Formula & Case & Method & Remark & Mean hop length along the easiest endless path [angstrom] \\
\hline
an extra Cl atom in amorphous Ta50C25N25 & mean over cells & r²SCAN on a learned potential's geometries & a learned potential made the glass & 1.2 \\